Task: estimate the r²SCAN result for V6AuGa (space group #200).
Answer: shear modulus G 79.5 GPa, Young modulus 202 GPa, transverse contraction ratio 0.27, mass density 8.36 g cm⁻³, K 148 GPa and elastic anisotropy index Aᵁ 0.22

Task: estimate the r²SCAN result for Ag2Cu2AsO6 (space group #12).
Answer: shear modulus G 31.0 GPa, Young modulus 83.0 GPa, transverse contraction ratio 0.34, mass density 6.26 g cm⁻³, K 62.6 GPa and elastic anisotropy index Aᵁ 16